First-principles data

SbO(SO4)F [P2_1/c] by r2SCAN+rVV10 → magnetization M 0.00 Bohr magnetons per atom
Ge4V2O13 [C2] by r2SCAN+U → magnetization M 0.00 Bohr magnetons per atom
Mg3FeO4 [Pm-3m] by hybrid DFT (HSE06) (remark: the magnetic order is undecided) → magnetization M 0.00 Bohr magnetons per atom
Na2Pd2In [Immm] by r2SCAN+rVV10 → magnetization M 0.00 Bohr magnetons per atom
SrMg2Rh2 [I4/mmm] by DFT (r2SCAN) → magnetization M 0.00 Bohr magnetons per atom
TiNiZn2 [F-43m] by DFT (r2SCAN) → magnetization M 0.00 Bohr magnetons per atom
Co17Ag20GaGe3 [P-3] by DFT (r2SCAN) (remark: the magnetic order is undecided) → magnetization M 0.70 Bohr magnetons per atom
RbBi2 [Fd-3m] by r2SCAN+rVV10 → magnetization M 0.00 Bohr magnetons per atom
Sr2Mn2OF6 [Fd-3m] by r2SCAN+rVV10 → magnetization M 0.00 Bohr magnetons per atom
Li4BeO3 [Cccm] by DFT (r2SCAN) → magnetization M 0.00 Bohr magnetons per atom
YBi3O6 [R-3] by DFT (r2SCAN) → magnetization M 0.00 Bohr magnetons per atom
ZrRuTe [P4/nmm] by DFT (r2SCAN) (remark: the magnetic order is undecided) → magnetization M 0.25 Bohr magnetons per atom
VRu8Si7 [Pm-3m] by DFT (r2SCAN) → magnetization M 0.00 Bohr magnetons per atom
Sc2GaHfSe6 [C2/m] by r2SCAN+rVV10 → magnetization M 0.00 Bohr magnetons per atom
Mg2CdSe3 [Cc] by r2SCAN+rVV10 → magnetization M 0.00 Bohr magnetons per atom
MgPtBi [F-43m] by r2SCAN+rVV10 → magnetization M 0.00 Bohr magnetons per atom